GGA-PBEsol run on AuCrO2 [C2/m] finished: mean distance from the Au site to its 6 nearest neighbours = 2.640 Å